Calculated properties

| formula | symmetry | system | theory | remark | result | measured |
|---|---|---|---|---|---|---|
| ZrTiPt2Se6Te2 | Cm | - | rev-vdW-DF2 | - | N(E) within ~0.4 eV of E_F 0.406 states/eV per atom; alloy formation enthalpy from the P3m1 parent compounds ZrPtSe₃Te and TiPtSe₃Te 2.211 meV/atom | - |
| Ti₂Hf₃S₄Se₆ | Cm, monoclinic | freestanding sheet, 1-layer-thick film | r2SCAN meta-GGA | doubtful: it includes the strain energy of another functional's geometry | formation enthalpy -1.52 eV/atom | - |
| SrMgRh4 | F-43m | neutral O interstitial, 24-atom cell, from the pure elements | BLYP | doubtful: it includes the strain energy of another functional's geometry | ΔE_f -1.32 eV | - |
| Ni₁₂Hf₂Si₇ | P-3, trigonal | germanium dopant on a silicon site (6-fold site), substituted fraction x = 1/14 | HISS | - | N(E) within ~0.4 eV of E_F 0.329 states/eV per atom | - |
| baddeleyite-type TaNO | - | aluminum dopant on a tantalum site, substituted fraction x = 1/8 | r2SCAN+rVV10 | - | calculated widest band gap in the vicinity of the Fermi level 1.829 eV; calculated HOMO-LUMO energy gap ΔE_HL 1.829 eV | undoped TaNO (P21/c): band gap 2.4 eV (powder, metal-loaded photocatalyst) |
| LiO | Pnma | (001) surface, 15.4 Å film | HSE06 hybrid DFT | - | average nearest-neighbor distance 1.717 angstrom; separation of the film's two opposite outermost atomic planes 13.63 angstrom; shortest nearest-neighbor distance 1.464 angstrom | - |
| Ir4AlIn2Sn3 | P2/m | - | PET-OMat-S (machine-learned potential) | - | bulk modulus K 133 GPa | - |
| Zn₄Mg₃S₂Se₅ | R3m, rhombohedral | antimony dopant on a sulfur site (next to 4 Zn), substituted fraction x = 1/6 | HSE06 hybrid DFT | - | calculated widest band gap in the vicinity of the Fermi level 1.088 eV; calculated HOMO-LUMO energy gap ΔE_HL 0.714 eV; total spin moment per cell 1 μB; largest single-site spin moment (m_max) 0.280 μB | - |
| Ga₃PdSc₄ | Pmm2, orthorhombic | neutral scandium-site vacancy (next to 3 Ga and 4 Pd), 32-atom host supercell, chemical potentials taken from the elemental phases | DFT (PBEsol) | - | ΔE_f 3.14 eV | - |
| RuKS₃ | R-3m, rhombohedral | - | PBEsol+DMFT | - | largest long-lived d-shell local moment in the paramagnetic state 0.093 μB; largest instantaneous d-shell magnetic moment 1.541 μB; quasi-particle mass in units of the bare band mass 1.099 | - |
| AlRbPH (11-20) | P6₃mc, hexagonal | 9.9 Å thick film | DFT-LDA | - | E_vac − E_CBM 2.09 eV | - |
| VAg₂AsO₆ | P-1, triclinic | - | DD-RSH-CAM | - | calculated widest band gap in the vicinity of the Fermi level 4.272 eV; calculated HOMO-LUMO energy gap ΔE_HL 4.272 eV | - |
| SnLa₆O₁₂ | R-3, rhombohedral | - | HSE06 hybrid DFT | - | N(E) within ~0.4 eV of E_F 0.779 states/eV per atom | - |
| Al₃Ga₂N₄P | R3m, rhombohedral | - | r2SCAN meta-GGA | - | unit-cell parameter a 3.252 angstrom; c-axis lattice parameter 40.68 angstrom | - |
| SbTeSe | C2/m, monoclinic | carbon dopant on an antimony site, substituted fraction x = 1/12 | r2SCAN meta-GGA | - | unit-cell parameter a 14.47 angstrom; lattice constant b 4.180 angstrom; c-axis lattice parameter 6.880 angstrom; mean dopant-site bond length (CN = 6) 2.906 angstrom; relative change in volume per atom -1.021 % | - |
| Ta4VMo | - | (110) film, about 9 Å thick | r2SCAN meta-GGA | - | vacuum work function 4.77 eV | - |